Computed values

Within r²SCAN+rVV10, C18H22Cl4N6O4Pt [P-1] is found to have a distance to the convex hull of 342 meV/atom, a cohesive energy E_c of 4.59 eV per atom, a theoretical density of 2.12 g/cm3 and a formation energy per atom including spin-orbit coupling of -0.194 eV per atom. Within r2SCAN, tetragonal CuMgO2 [I4_1/amd] is found to have a V/N of 9.5 Å^3/atom. Within r²SCAN+rVV10, monoclinic K2TlSeS [P2_1/m] is found to have a density of states at the Fermi level of 0.10 per eV per atom. triclinic KGaSe3 [P1] was studied in r²SCAN+rVV10 shifted to the HSE06 gap, where its long-wavelength refractive index equals 2.25, its optical dielectric constant equals 5.08, its refractive index at a wavelength of 589 nm equals 2.39, its birefringence in the long-wavelength limit equals 0.275, its birefringence at a wavelength of 589 nm equals 0.325 and its Abbe value equals 11.